First-principles data

a-Ga2O3, Ga atom (bonded to 5 O; 2.91 Å from the defect) at an O vacancy with one H 2.9 Å away (charge -1; as H on metal; the missing O was bonded to 3 Ga; the metals nearest to the vacant site are Ga at 1.3 Å, Ga at 1.6 Å, Ga at 2.6 Å, Ga at 3.5 Å and Ga at 3.5 Å) / DFT-r2SCAN (remark: such values missed their lab check; a learned potential made the glass; metals trap two of the electrons) / ⁷¹Ga quadrupole coupling C_Q (eQV_zz/h): 19.8 MHz / asymmetry parameter of the nuclear quadrupole interaction: 0.41
amorphous In-Ga-Zn-O (In:Ga:Zn = 1:1:2), O atom (of those within 4 Å) whose 1s level changes most at an O vacancy holding one H (charge -1; with two electrons trapped on metals) / r²SCAN ΔSCF (remark: not checked against measurements; a learned potential made the glass; without the cell's charged background, about 0.2 eV higher per unit of positive charge; most sites may ionize in a larger cell; some sites include a lasting rearrangement of the glass; most sites are probably less stable than at charge +1) / O 1s core-level binding energy shift relative to the O average in the defect-free film, averaged over the 3 sites bonded to 1 In and 3 Zn: -0.42 eV / mean shift in O 1s core-electron binding energy (ΔCEBE) across the 4 sites whose first coordination shell is 3 Zn, measured from the O average in the defect-free film: -1.07 eV
SiH2Cl2* on Rh(100) / optB88-vdW//rev-vdW-DF2 (remark: the same calculation in rev-vdW-DF2 missed its lab check; some starts fell apart, so it may be short-lived) / binding energy to the surface (negative if bound): -0.70 eV / ΔE_form with HCl, SiH4 and H2 gases as the energy reference: -2.35 eV
Ru2Al3 [I4/mmm], La diffusion via vacancies, replacing aluminum, with an aluminum-site vacancy as its partner / optB86b-vdW on r²SCAN geometries (remark: the same calculation in r2SCAN missed its lab check) / extrinsic diffusion activation energy (fixed vacancy concentration): 0.95 eV
a shorted capacitor of polar (Pca21) Hf0.5Zr0.5O2 (111) between Pt(111) electrodes, 6 cation planes thick, ordered alloy, fcc Pt strained to fit the film, abrupt single-domain model, polarization counted from cubic fluorite, with 1/2 H added for each outermost cation at its top interface, polarized toward the top interface / RPBE on r²SCAN+rVV10 geometries (remark: the same calculation in HSE06 missed its lab check; an electrode reconstructed) / electron SBH at the interface on the tail side of the polarization vector: 2.15 eV / E_C − E_F at the interface that the polarisation points towards: 1.94 eV / depth of the valence-band maximum below the electrode Fermi level (P away from the interface): 1.99 eV / p-type Schottky barrier with polarisation pointing towards the interface: 2.20 eV
rutile titanium(IV) oxide [P4_2/mnm], Os substituting for Ti (OsTi), total spin moment of 0 μB in the +4 charge state and 1 μB in the +3 charge state / DD-r²SCAN (remark: an unsure charge correction; depends on the cell's size; the host also self-traps holes; such barriers missed their lab check, and real ones can be far lower) / classical barrier for hole capture at charge state +3 (configuration-coordinate diagram): 0.00 eV / Marcus barrier height for hole trapping at the defect with charge +3: 0.00 eV
α-Al2O3 [R-3c], Ge on Al's site next to Y on Al's site, charge 0, spin 1/2, about C3 symmetry / DFT-HSE06 (remark: this charge is never the stable one) / summed spin population Σρ(Al): 0.02 electrons / summed spin population Σρ(Ge): 0.39 electrons / summed spin population Σρ(O): 0.59 electrons / summed spin population Σρ(Y): 0.00 electrons
Ru(EtCp)2 adsorbed on Ru(10-15) precovered with 5.9 O per nm², slab cell with a surface area of 1.69 nm² / r²SCAN+rVV10//rev-vdW-DF2 (remark: the same calculation in rev-vdW-DF2 missed its lab check on clean surfaces; the layer rearranges into a higher form than its reference, and a lower one may exist; an adsorbate's ring lies on the surface, and has nearly left its metal; an adsorbed state may be short-lived; the search may have missed a lower arrangement of the layer) / binding energy to the surface (negative if bound): -2.39 eV / shift in adsorption energy vs. the clean surface (positive if weaker): 1.25 eV